a constant relaxation time in r2SCAN with spin-orbit coupling run on CdNaSb [#62], temperature: 600 finished: thermopower of the undoped material at 600 K = -188 μV/K
a constant relaxation time in r2SCAN with spin-orbit coupling run on BaBe2P2 [I4/mmm], temperature: 600 finished: thermopower of the undoped material at 600 K = -45 μV/K
a constant relaxation time in r2SCAN with spin-orbit coupling run on CaN3Nd3O [#123], temperature: 600 finished: thermopower of the undoped material at 600 K = -92 μV/K
Boltzmann transport at a constant relaxation time (r2SCAN's bands fitted to HSE06's, with spin-orbit coupling) run on Ge4SnTe5 [#160], temperature: 600, bands: hse06 finished: thermopower of the undoped material at 600 K = -242 μV/K
a constant relaxation time in r2SCAN with spin-orbit coupling run on CO2Ti2 [#166], temperature: 600 finished: thermopower of the undoped material at 600 K = 245 μV/K
a constant relaxation time in r2SCAN with spin-orbit coupling run on CeLi2P2 [#164], temperature: 600 finished: thermopower of the undoped material at 600 K = 790 μV/K
a constant relaxation time in r2SCAN with spin-orbit coupling run on CsPbSb [Imm2], temperature: 600 finished: thermopower of the undoped material at 600 K = 202 μV/K
Boltzmann transport at a constant relaxation time (r2SCAN's bands fitted to HSE06's, with spin-orbit coupling) run on Bi2ClI [#12], temperature: 600, bands: hse06 finished: thermopower of the undoped material at 600 K = -13 μV/K
Boltzmann transport at a constant relaxation time (r2SCAN's bands fitted to HSE06's, with spin-orbit coupling) run on BiITe [#156], temperature: 600, bands: hse06 finished: thermopower of the undoped material at 600 K = -94 μV/K